DFT results

Q: What does DFT (r2SCAN) give for Hf2NiPd3 (P4mm)?
A: The mean interband ε2 from 800 to 2500 nm is 21.

Q: What does DFT (r2SCAN) give for Cu<sub>2</sub>Pd<sub>5</sub>Si (Pbam)?
A: The mean interband ε2 from 800 to 2500 nm is 47.